[r2SCAN+rVV10] In4Te3 (indium telluride) (R-3m, rhombohedral): DOS near EF (about ±0.2 eV) = 0.454 states/eV per atom
[DFT-PBE] Zr4Mo2BN (P-3m1, trigonal): DOS near EF (about ±0.2 eV) = 0.867 states/eV per atom
[DFT (LDA)] Pb3ZrTi2O9 (lead zirconium titanium oxide) (P4mm, tetragonal), +1.5% biaxial strain parallel to (001): hole effective mass mh* harmonically averaged over directions = 0.538 mₑ
[DFT-r2SCAN] Sc4InN5 (scandium indium nitride) (Immm, orthorhombic), -1.5% biaxial strain parallel to (001): V/N = 11.5 Å³/atom